DFT results

Task: estimate the r2SCAN with semicore states result for a Ga atom (bonded to 4 O at 1.80 to 1.88 Å) in amorphous In-Ga-Zn-O (In:Ga:Zn = 1:4:1) (defect-free, quenched sample 5) (remark: such values missed their lab check; a learned potential made the glass).
Answer: quadrupole interaction constant C_Q of the ⁷¹Ga nucleus -18.4 MHz

Task: estimate the r2SCAN-D4//ωB97X-D3(BJ) result for the gas-phase dissociative ionization e⁻ + Pd(MeCp)(allyl) → Pd(MeCp) + allyl⁺ + 2 e⁻ (remark: not checked against measurements).
Answer: reaction threshold energy from thermochemistry at 0 K 11.42 eV